Simulation summary

Q: What does PBEsol+DMFT give for Zr substituting for Nb in NbRuCo4 (space group F-43m) (1 in 4)?
A: The largest long-lived d-shell local moment in the paramagnetic state is 0.536 μ_B and the largest instantaneous d-shell magnetic moment is 1.740 μ_B.

Task: estimate the mBEEF result for Au<sub>Mg</sub> in cubic Rb<sub>2</sub>MgMnF<sub>6</sub> (space group Fm-3m, #225) (1 out of 4) (remark: doubtful: it includes the strain energy of another functional's geometry).
Answer: ΔE<sub>sub</sub> 8.66 eV

Task: estimate the LAK result for Ge<sub>Al</sub><sup>0</sup> (4-fold site) in rhombohedral LaAgAl<sub>4</sub>Ge<sub>2</sub> (space group R-3m, #166) (supercell size: 32 atoms, reference: pure elements) (remark: doubtful: it includes the strain energy of another functional's geometry).
Answer: defect formation enthalpy ΔH<sub>f</sub> 1.15 eV

Q: What does DFT-HSE06 give for orthorhombic LaTaO<sub>4</sub>?
A: The computed bandgap is 4.98 eV.

Task: estimate the DFT-HSE06 result for the (100) tetragonal FePd<sub>2</sub>Ni<sub>5</sub> surface (space group I4/mmm, #139) (3.6 Å thin film).
Answer: computed bandgap 0.00 eV

Q: What does DFT-PBEsol give for hexagonal ZrPtZn (space group P-62m, #189)?
A: The average DOS within approximately ±0.4 eV of the Fermi level is 0.618 states/eV per atom, the Hill-averaged shear modulus G<sub>H</sub> is 51.64 GPa, the E<sub>VRH</sub> is 140.1 GPa, the elastic constant C<sub>11</sub> is 248.7 GPa, the elastic constant C<sub>12</sub> is 129.3 GPa and the elastic constant C<sub>13</sub> is 143.5 GPa.

Task: estimate the SCAN+rVV10 result for V<sub>P</sub><sup>0</sup> (next to 1 Al and 3 In) in orthorhombic In<sub>2</sub>AlP<sub>3</sub> (space group C222, #21) (supercell size: 24 atoms, reference: pure elements) (remark: doubtful: it includes the strain energy of another functional's geometry).
Answer: defect formation enthalpy ΔH<sub>f</sub> 3.07 eV

Task: estimate the DFT-PBEsol result for As<sub>S</sub> (next to 4 Cd) in tetragonal Cd<sub>4</sub>ZnS<sub>4</sub>Te (space group I-4m2, #119) (1 out of 12).
Answer: ΔE<sub>sub</sub> 1.99 eV

Task: estimate the TASK result for Sb<sub>Te</sub><sup>0</sup> (3-fold site) in a sheet of Bi<sub>2</sub>Sb<sub>2</sub>Se<sub>3</sub>Te<sub>3</sub> (20-atom supercell) (remark: doubtful).
Answer: ionization potential (IP) 5.17 eV

Q: What does OFR2 give for Ti substituting for Cr (site 2 of 2) in Cr2AlC (space group R3m) (1 in 14)?
A: The ΔE<sub>sub</sub> is -1.21 eV.

Task: estimate the DFT-r2SCAN result for the (110) tetragonal Ti<sub>2</sub>CoGa surface (space group P4/mmm, #123) (5.9 Å thin film).
Answer: vacuum work function 4.14 eV

Q: What does DFT-PBEsol give for PtPdCuSn (space group I-4m2)?
A: The average DOS within approximately ±0.4 eV of the Fermi level is 0.373 states/eV per atom.

Q: What does DFT-r2SCAN give for the (100) orthorhombic Ag<sub>5</sub>Se<sub>2</sub>S surface (space group Imm2, #44) (10.9 Å thin film) (remark: doubtful: it includes the strain energy of another functional's geometry)?
A: The γ<sub>surf</sub> is 0.26 J m-2.

Q: What does DFT-PBEsol give for the (001) perovskite BaHfS<sub>3</sub> surface (10.4 Å thin film)?
A: The mean nearest-neighbor separation is 2.577 Å, the slab thickness between the outermost nuclei is 9.628 Å and the shortest interatomic distance is 2.337 Å.

Q: What does r2SCAN+rVV10 give for orthorhombic Ni<sub>3</sub>V<sub>2</sub>O<sub>8</sub> (space group Cmce, #64)?
A: The ΔH<sub>f</sub> is -2.01 eV atom⁻¹.

Q: What does DFT-HSE06 give for IrNi3Cu2 (space group P-3m1)?
A: The average DOS within approximately ±0.4 eV of the Fermi level is 0.292 states/eV per atom and the spin polarisation near the Fermi level is -42.60 %.

Q: What does DFT (LDA) give for Ti<sub>Li</sub> in orthorhombic Li (space group Immm, #71) (1 out of 48)?
A: The average DOS within approximately ±0.4 eV of the Fermi level is 0.502 states/eV per atom, the spin polarisation near the Fermi level is 6.13 %, the net magnetic moment of the simulation cell (spin only) is 2.815 μ_B and the largest local spin magnetic moment μ<sub>spin</sub> is 1.992 μ_B.

Task: estimate the DFT-HSE06 result for tetragonal Ga<sub>2</sub>AsBi (space group I-42d, #122).
Answer: ΔH<sub>f</sub> -0.22 eV atom⁻¹

Task: estimate the SevenNet-0+D3(BJ) (machine-learned potential) result for orthorhombic KNa<sub>7</sub>O<sub>4</sub> (space group Imm2, #44).
Answer: ω<sub>max</sub>(Γ) of the simulation cell 389.1 cm⁻¹ and ΔH<sub>mix</sub> relative to K<sub>2</sub>O (P42/mnm) and Na<sub>2</sub>O (P42/mnm) 15.27 meV/atom

Task: estimate the DFT-HSE06 result for a film, in (11-20) orientation, of TiAuAl (thickness ~11 Å, In replacing the outermost Al atoms).
Answer: vacuum work function 4.50 eV

Q: What does TM give for the (110) surface of Sn2SiGe2 (space group C2/m) (9.7 Å film)?
A: The vacuum work function is 4.29 eV.

Task: estimate the MS-B86bl result for V<sub>Cd</sub><sup>0</sup> in orthorhombic CdZn<sub>3</sub>STe<sub>3</sub> (space group Pmm2, #25) (supercell size: 32 atoms, reference: pure elements) (remark: doubtful: it includes the strain energy of another functional's geometry).
Answer: defect formation enthalpy ΔH<sub>f</sub> 2.12 eV

Q: What does HISS give for a (10-10) film of MnNi5 (about 7 Å thick ({11-20} on the underlying hexagonal axes), with Pt for the outermost Ni)?
A: The net magnetic moment μ is 1.31 μB per atom.

Q: What does DFT-HSE06 give for the (110) tetragonal Au<sub>4</sub>Cu surface (space group I4/mmm, #139) (8.1 Å thin film)?
A: The vacuum work function is 4.81 eV.

Q: What does PET-MAD-S 1.6 (machine-learned potential) give for orthorhombic La<sub>2</sub>Ir<sub>2</sub>Cu (space group Immm, #71)?
A: The V/N is 20.9 Å³ per atom.

Q: What does MACE-MPA-0 (machine-learned potential) give for Na<sub>Ba</sub> (site 1 of 2) in rhombohedral KBa<sub>2</sub>TlI<sub>6</sub> (space group R3, #146) (1 out of 8)?
A: The ΔE<sub>sub</sub> is 2.48 eV.

Task: estimate the DFT-PBEsol result for Ru<sub>Ir</sub> in trigonal ZrIrP (space group P31m, #157) (1 out of 9).
Answer: ΔE<sub>sub</sub> -0.16 eV

Task: estimate the DFT-r2SCAN result for the (100) tetragonal TiPt<sub>8</sub> surface (space group I4/mmm, #139) (16.6 Å thin film).
Answer: γ<sub>surf</sub> 2.30 J m-2

Q: What does DFT-PBEsol give for tetragonal Ti<sub>2</sub>NbCo (space group P4/mmm, #123) (remark: without LO-TO splitting)?
A: The highest optical phonon frequency at Γ is 284 cm⁻¹.

Task: estimate the r2SCAN+SOC result for F<sub>C</sub> (next to 2 Hf, 1 Mo and 3 Zr) in triclinic HfZr<sub>2</sub>MoC<sub>4</sub> (space group P-1, #2) (1 out of 16) (remark: doubtful: it includes the strain energy of another functional's geometry).
Answer: ΔE<sub>sub</sub> -3.19 eV

Q: What does r2SCAN+D3(BJ) give for a sheet of NpI3 (space group Cmcm) (3 layers)?
A: The conduction band minimum below the vacuum level is 4.14 eV.

Task: estimate the WC result for Fe3CoPt4 (space group P4/mmm).
Answer: average DOS within approximately ±0.2 eV of the Fermi level 0.800 states/eV per atom, spin polarisation near the Fermi level -54.11 % and largest local spin magnetic moment μ<sub>spin</sub> 2.965 μ_B